When NaZn2InTe4 (I-42m) is calculated with HSE06+D3, the computed Eg (direct) is 2.07 eV, the density is 5.15 g/cm3 and the E_hull (compound itself excluded from the hull) is 75 meV per atom.